Computed values

According to r2SCAN+rVV10, a Nb atom (bonded to 5 O, and to O of the surface) of intact adsorbed Nb(OEt)5 on α-cristobalite SiO2(101) slab with single (Q3) silanols at a coverage of 4.9 nm⁻² (adsorbate coverage of 0.61 per nm²) has a shortest bond length Nb-O of 1.88 Å, a longest bond length Nb-O of 2.00 Å, a bond length Nb-O (to the surface) of 2.38 Å and a height above the adsorbate-free surface's top heavy atom of 2.2 Å.